r2SCAN+rVV10 gives a surface Cu atom (bonded to 9 Cu, and to Br and Zr of the adsorbate; 0.1 Å above the adsorbate-free surface's top heavy atom; one of 2 alike) beside intact adsorbed ZrBr4 on bare Cu(111) (coverage 1.14 per nm²) a shortest bond length Cu-Cu of 2.52 Å, a longest bond length Cu-Cu of 2.63 Å, a bond length Cu-Br (to the adsorbate) of 2.58 Å and a bond length Cu-Zr (to the adsorbate) of 3.23 Å.